DFT results

* free-standing (-111) slab of monoclinic (P21/c) ZrO2 with 6 cation layers, bare, doped with 2 Gd for Zr and 1 O vacancy per 44 Å² cell, dopants in the second cation layer: r2SCAN+rVV10 (remark: not checked against measurements) average effective coordination number of Gd 7.1, average Gd–ligand distance in the first coordination shell 2.329 angstrom, average Bader charge of Gd 2.12 e, shortest Gd–Gd distance 3.72 angstrom, minimum Gd–oxygen vacancy separation 3.48 angstrom, change in bond vectors far from the dopant atoms (mean) 0.08 angstrom